DFT results

Compound & Space group & System & Theory & Remark & Result \\
\hline
Au$_4$Ca$_3$Ge$_2$ & No. 12 & - & PBEsol & - & formation energy per atom -0.7 eV atom⁻¹ \\
Ga$_4$ZnMnO$_8$ & No. 216 & - & rSCAN & - & max. atomic spin moment m$_s$ 4.371 Bohr magnetons \\
Sn2SiGeS4Se4 & P-1 & - & r2SCAN+D3(BJ) & - & calculated bandgap 0.3 eV \\
Al2B3P4As & R3m & (11-20) surface, 5.2 Å film & LDA & doubtful: it includes the strain energy of another functional's geometry & surface formation energy 1.1 J/m^2 \\
Ti$_5$ZrC$_6$ & No. 12 & - & LDA & doubtful: it includes the strain energy of another functional's geometry & formation energy per atom -0.9 eV atom⁻¹ \\
Sc$_3$Te$_4$ & No. 12 & (0 0 1) facet, 18.8 Å thick & PBEsol & - & surface formation energy 1.0 J/m^2 \\
AlZnAu$_2$La & No. 119 & - & PBEsol & - & density of states within about 0.2 eV of the Fermi energy 0.672 states/eV per atom \\
Sn$_3$CuAu$_2$ & No. 63 & - & PET-MAD-S 1.6 (machine-learned potential) & - & formation energy per atom -0.1 eV atom⁻¹ \\
RuRh4Al5 & P4/mmm & - & vdW-DF-cx & doubtful: it includes the strain energy of another functional's geometry & formation energy per atom -1.0 eV atom⁻¹ \\
C38-type manganese aluminum germanide & - & Ga replacing Ge (Ga$_{Ge}$), 1 out of 8 & optPBE-vdW & - & density of states within about 0.4 eV of the Fermi energy 0.491 states/eV per atom; degree of spin polarisation around E$_F$ -29.56 %; M$_{tot}$ per cell 15.06 Bohr magnetons; max. atomic spin moment m$_s$ 1.915 Bohr magnetons \\
Zn$_2$Cd$_6$SSe$_7$ & No. 156 & neutral native Cd interstitial (Cd$_{i}$), 48-atom host supercell & MS-B86bl & - & calculated largest energy gap near the Fermi level 0.497 eV; calculated electronic gap between occupied and empty levels 0.158 eV \\
Ru3Ir2Ni & P3m1 & - & SevenNet-l3i5 (machine-learned potential) & - & bulk modulus 270 GPa \\